Simulation summary

1. La$_{2}$Pt$_{4}$GeAs$_{3}$ [P$\bar{4}$m2, no. 115]: r²SCAN quadrupole coupling size (Ge) 36.5 MHz, highest NQR line (Ge) 6.08 MHz
2. ZrTiC2 [R-3m]: r²SCAN quadrupole coupling size (Ti) 2.18 MHz, highest NQR line (Ti) 0.468 MHz, field gradient Vzz (C) 0.09 ×10²¹ V/m², field gradient's asymmetry (C) 0.00
3. VPdPt [Imm2]: r²SCAN quadrupole coupling size (Pd) 67.9 MHz, highest NQR line (Pd) 20.3 MHz
4. AgMoAsO$_{6}$ [P$\bar{3}$1c, no. 163]: r²SCAN quadrupole coupling size (O) 4.14 MHz, highest NQR line (O) 1.15 MHz